DFT results

compound & symmetry & system & functional & remark & result & observed \\
\hline
h-magnesium oxide & - & - & DFT (LDA) & - & calculated band gap 3.36 eV & MgO (magnesia, Fm-3m): band gap 7.8 eV \\
orthorhombic K2CuCl & Cmcm, #63 & - & DFT-PBEsol & - & bulk modulus 14 GPa & - \\
monoclinic Hg2Al & P2_1/m, #11 & - & DFT (r2SCAN) & doubtful: it relaxed to a cell whose proportions differ from the given one's by over 8% & volume 22.4 Å³/atom & - \\
Al2B3N5 & Imm2 & -1% biaxial strain in the (001) plane & DFT-PBEsol & without LO-TO splitting & top optical phonon 1047 cm-1 & - \\